Simulation summary

Ag₂AuCu₅ (Amm2)
functional: DFT (LDA)
formation energy per atom: 0.04 eV per atom

Li₃AgSc₄Se₈ (P3̄m1)
functional: AM05
remark: doubtful: it includes the strain energy of another functional's geometry
formation energy per atom: -1.53 eV per atom

Sn₃Mn₃Se₂Te₄ (P3m1)
functional: vdW-DF
remark: doubtful: it includes the strain energy of another functional's geometry
formation energy per atom: -0.15 eV per atom

LaAuAl (C2/m)
functional: AM05
remark: doubtful: it includes the strain energy of another functional's geometry
formation energy per atom: -0.59 eV per atom

Sn₇Si₂C₃ (Cm)
functional: DFT (r2SCAN)
formation energy per atom: 0.63 eV per atom

TaRhCoZn (F4̄3m)
functional: hybrid DFT (HSE06)
remark: doubtful: it includes the strain energy of another functional's geometry
formation energy per atom: -0.51 eV per atom

Mg₃SnSeTe₃ (R3m)
functional: DFT-PBEsol
formation energy per atom: -0.75 eV per atom

MoRh₈ (I4/mmm)
functional: DFT (r2SCAN)
formation energy per atom: -0.14 eV per atom

CuAuNiSn2 (P3m1)
functional: hybrid DFT (HSE06)
remark: doubtful: it includes the strain energy of another functional's geometry
formation energy per atom: -0.11 eV per atom

BaIn₆Pb₂ (P4/mmm)
functional: DFT (LDA)
formation energy per atom: -0.16 eV per atom

Ag₂CuAl₂ (I4/mmm)
functional: hybrid DFT (HSE06)
formation energy per atom: -0.02 eV per atom

Mn3Ga4 (Immm)
functional: DFT (r2SCAN)
formation energy per atom: -0.10 eV per atom

C16H11BrO (P1)
functional: r2SCAN+rVV10
remark: doubtful: it includes the strain energy of another functional's geometry
formation energy per atom: -0.08 eV per atom

MgIrNiGa (F4̄3m)
functional: RPA@r2SCAN
remark: doubtful: it includes the strain energy of another functional's geometry
formation energy per atom: -0.42 eV per atom

Zr₃Co₂Cu (P4/mmm)
functional: RPA@r2SCAN
formation energy per atom: -0.21 eV per atom

Sr₂RhFeSn₂ (P4̄m2)
functional: DFT-PBEsol
remark: not the ground state
formation energy per atom: -0.39 eV per atom

MoRu₈ (I4/mmm)
functional: BEEF-vdW
formation energy per atom: 0.09 eV per atom

Zr₂Mn₃Ga (P6₃/mmc)
functional: DFT-PBE
formation energy per atom: -0.29 eV per atom

VMnIrNi (Pmmm)
functional: DFT-PBEsol
remark: doubtful
formation energy per atom: -0.33 eV per atom

Sn3Ge5 (R3m)
functional: MACE-MPA-0 (machine-learned potential)
formation energy per atom: 0.07 eV per atom

Ag₂CdHfSSe₃ (Amm2)
functional: DFT-PBEsol
formation energy per atom: -0.51 eV per atom

Zr2RuSi2 (Immm)
functional: PET-OMat-S (machine-learned potential)
formation energy per atom: -0.91 eV per atom

Mo5RuGe2 (P-4m2)
functional: hybrid DFT (HSE06)
formation energy per atom: -0.10 eV per atom

Fe₂TlS₂ (I4/mmm)
functional: RPA@r2SCAN
formation energy per atom: -0.41 eV per atom